First-principles data

Within DFT (r2SCAN), Y4TeSe2S [P2/m] is found to have an absorption of a small sphere in water (400 to 700 nm) of 38 μm²/μm³ and an absorption of a small sphere in water (700 to 1350 nm) of 6.9 μm²/μm³.
YRh4Ga2Al [R-3m] was studied in DFT (r2SCAN), where its absorption of a small sphere in water (400 to 700 nm) equals 15 μm²/μm³ and its absorption of a small sphere in water (700 to 1350 nm) equals 4.9 μm²/μm³.